| formula | theory | result |
|---|---|---|
| gas-phase oxidative addition Ir(C2H4)Cp + Cl2 → Ir(C2H4)CpCl2 | ωB97X-D3(BJ) | product Cl-Cl distance (bond broken in the reaction) 3.21 Å; Cl–Cl Mayer bond order in the product (cleaved bond) 0.00; r(Ir–Cl) of the shorter newly formed bond in the product 2.34 Å; Mayer bond order of the shorter newly formed Ir-Cl bond in the product 0.83; d(Ir-Cl), longer new bond, product 2.36 Å; longer new Ir-Cl bond in the product, Mayer bond order 0.81 |
| gas-phase oxidative addition Ru(CH3)Cp(CO) + Cl2 → Ru(CH3)CpCl2(CO) | ωB97X-D3(BJ) | product Cl-Cl distance (bond broken in the reaction) 3.13 Å; Cl–Cl Mayer bond order in the product (cleaved bond) 0.00; r(Ru–Cl) of the shorter newly formed bond in the product 2.35 Å; Mayer bond order of the shorter newly formed Ru-Cl bond in the product 0.88; d(Ru-Cl), longer new bond, product 2.38 Å; longer new Ru-Cl bond in the product, Mayer bond order 0.89 |